Computed values

Ba$_2$SnO$_3$ in P2$_1$/c
functional: r2SCAN+rVV10
mass per unit volume: 6.01 g cm⁻³
decomposition energy (negative if stable): 5 meV per atom
cohesive energy E$_c$: 5.27 eV per atom

ZnTi$_2$GeS$_6$ in Imma
functional: r2SCAN+rVV10
formation energy per atom: -1.13 eV per atom

Ba3BiSnO4 in Aem2
functional: DFT-r2SCAN
net magnetic moment μ: 0.00 μB/atom

Sc$_2$Mn$_3$Ni(10$\bar{1}$7) surface in R$\bar{3}$m
functional: DFT-r2SCAN
E$_{vac}$ − E$_F$: 3.59 eV

K$_2$NiAlO$_4$ in I$\bar{4}$
functional: r2SCAN+U
bulk modulus: 70 GPa

Sc$_2$Si$_5$Sb$_3$ in P2$_1$/m
functional: r2SCAN+rVV10
mass per unit volume: 4.17 g cm⁻³
decomposition energy (negative if stable): 64 meV per atom
cohesive energy E$_c$: 4.48 eV per atom
N(E$_F$): 0.08 per eV per atom

AuAl in C2/m
functional: DFT-r2SCAN
average volume per atom: 17.8 Å³ per atom

MgSc$_2$SiSe$_6$ in P$\bar{1}$
functional: r2SCAN+rVV10
mass per unit volume: 4.37 g cm⁻³
cohesive energy E$_c$: 4.49 eV per atom

MgAlVO$_4$ in Imma
functional: DFT-r2SCAN
remark: the magnetic order is undecided
net magnetic moment μ: 0.00 μB/atom

SrHf$_2$CoP$_4$ in P$\bar{6}$m2
functional: DFT-r2SCAN
theoretical electronic band gap: 0.00 eV

Y$_3$Fe$_2$Si$_3$ in Cmcm
functional: DFT-r2SCAN
theoretical electronic band gap: 0.00 eV

Cs$_2$Ga$_6$Ge$_3$Te$_{14}$(10$\bar{1}$1) surface in P$\bar{3}$m1
functional: r2SCAN+rVV10
specific surface energy: 0.42 J/m2

V4C3 in I4/mmm
functional: DFT-r2SCAN
theoretical electronic band gap: 0.00 eV

Fe$_2$Co$_2$B in Pmmn
functional: DFT-r2SCAN
formation energy per atom: -0.22 eV per atom

Nb$_6$C in C2/m
functional: DFT-r2SCAN
average volume per atom: 16.4 Å³ per atom

Mn$_3$Be$_3$C in Fd$\bar{3}$m
functional: DFT-r2SCAN
formation energy per atom: -0.16 eV per atom

VF$_2$ in P4$_2$/mnm
functional: r2SCAN+U
mass per unit volume: 3.94 g cm⁻³
decomposition energy (negative if stable): -142 meV per atom
lab value: density 3960 kg/m³ (tetragonal)

Y$_2$CoNi$_9$ in Imm2
functional: DFT-r2SCAN
average volume per atom: 13.3 Å³ per atom

Ba2 Cu1 Ta1 Te5 in P1, No. 1
functional: DFT-r2SCAN
theoretical electronic band gap: 0.78 eV

Cu$_2$ThO$_4$ in I4$_1$/a
functional: r2SCAN+U
mass per unit volume: 8.42 g cm⁻³
decomposition energy (negative if stable): 71 meV per atom

BiSc$_2$AlTe$_5$ in P3m1
functional: r2SCAN+rVV10
mass per unit volume: 5.78 g cm⁻³
decomposition energy (negative if stable): 128 meV per atom
cohesive energy E$_c$: 3.88 eV per atom
N(E$_F$): 0.18 per eV per atom

Mn$_3$CoSi$_4$ in R3
functional: DFT-r2SCAN
maximum magnetic moment on an individual atom: 2.11 Bohr magnetons
magnetic polarization J: 0.79 T
spin polarization ratio at the Fermi energy (absolute value): 58 %
energy change from FM to the most stable non-FM ordering: 34.2 meV per magnetic atom

SrCuZnF$_7$ in P4$_2$/mmc
functional: DFT-r2SCAN
mass per unit volume: 4.73 g cm⁻³
decomposition energy (negative if stable): 71 meV per atom
cohesive energy E$_c$: 3.98 eV per atom

Zn2MoO5 in Immm
functional: DFT-r2SCAN
average volume per atom: 12.6 Å³ per atom

CuCoInO4 in P-1
functional: r2SCAN+U
mass per unit volume: 6.30 g cm⁻³
decomposition energy (negative if stable): 115 meV per atom

FeSbAs in Pmn2$_1$
functional: DFT-r2SCAN
formation energy per atom: -0.01 eV per atom

ZnAl3O5 in P21/c
functional: DFT-r2SCAN
theoretical E$_g$ (direct): 1.07 eV

KTi2F7 in P2/m
functional: r2SCAN+U
net magnetic moment μ: 0.00 μB/atom

CrS$_2$ in Fd$\bar{3}$m
functional: DFT-r2SCAN
net magnetic moment μ: 0.70 μB/atom

MoMnSb2 in Pmc21
functional: r2SCAN+rVV10
mass per unit volume: 8.33 g cm⁻³
decomposition energy (negative if stable): 112 meV per atom
cohesive energy E$_c$: 3.78 eV per atom
N(E$_F$): 0.32 per eV per atom

Y4O5 in Pbca
functional: r2SCAN+rVV10
mass per unit volume: 4.81 g cm⁻³
decomposition energy (negative if stable): 58 meV per atom
cohesive energy E$_c$: 7.09 eV per atom

NaCl-type MnN
functional: DFT-r2SCAN
r²SCAN-calculated μ_0M_s: 0.00 T